DFT results

Compound, Case, Theory, Remark, Result
one Cs atom on free-standing monolayer h-BN with a single N vacancy, -, HSE06+rVV10 on r²SCAN+rVV10 geometries, the same calculation in r2SCAN+rVV10 missed its lab check, "binding energy at the global-minimum site with respect to the free atom, positive if bound 1.40 eV; saddle-point energy for passing through, measured from the free-atom limit 8.82 eV; relative energy of the deepest site (zero: adatom on pristine sheet) -1.12 eV; energy of the penetration transition state referenced to the adatom on the pristine sheet 9.10 eV"
"conversion of surface-bound cyclo[CCHCHCHCHCH] to cyclo[CCHCHCCHCH] by O adatoms, with OH* as co-product, on W(110)", -, rev-vdW-DF2, this method missed its lab check, "ETS − EIS, with the reactants adsorbed separately as the initial state 1.58 eV"
clean Si(001)-2×1 with +1.5% in-plane biaxial strain, "reaction Ge (second layer) + Si (top layer) → Ge (top layer) + Si (second layer) (direct exchange between the top two layers; the two bonded atoms swap places directly, with no adatom or vacancy to help), 2.44 nm² cell", RPBE//r²SCAN+rVV10, not checked against measurements; a bare dimer is flat rather than buckled in some state; a higher saddle may lie on the way; on this stretched face a flat dimer may be lower, activation energy 1.68 eV; ΔE‡_rev 2.05 eV
amorphous InGaZnO4 (cooled at 3 K/ps), "In atom (neighbours O at 2.19, 2.20, 2.22, 2.24 and 2.32 Å; nearest metal Zn at 3.05 Å; 1.97 Å from the defect) with the most spin in its sphere at an O vacancy (charge +1; the missing O was bonded to 2 In and 1 Ga; nearest metals In at 2.0 Å, Ga at 2.0 Å, In at 2.1 Å, Ga at 3.3 Å and Zn at 3.5 Å)", r2SCAN, a learned potential made the glass; it may ionize in a larger cell; this form is never the stable one in HSE06, site-projected s spin magnetisation (PAW sphere) 0.109 electrons; p-projected spin density integrated over the atomic PAW sphere 0.058 electrons; d-projected spin population within the atomic PAW sphere 0.005 electrons